We ran r2SCAN meta-GGA on RhO2/Ge(100) and found that its interface energy is -1.80 J/m². When Pnma Co2Si(001) on P-31m BaSb2O6(11-20) is calculated with r2SCAN+rVV10, the shortest distance across is 1.64 Å and the interface dipole is 0.34 eV.